Simulation summary

bare Si0.5Ge0.5(100) slab with surface dimers buckled in a p(2 × 2) pattern, surface Ge atom (bonded to 3 Si, and to Sn of the adsorbate; 0.5 Å below the adsorbate-free surface's top heavy atom) beside reacted Sn(NMe2)4 (split into C6H18N3Sn (on Ge and Si) and C2H6N (on Si)), areal coverage of 0.82 per square nanometer
functional: r2SCAN+rVV10
remark: one random arrangement of the alloy; other products may be lower
shortest bond length Ge-Si: 2.41 Å
longest bond length Ge-Si: 2.44 Å
bond length Ge-Sn (to the adsorbate): 2.66 Å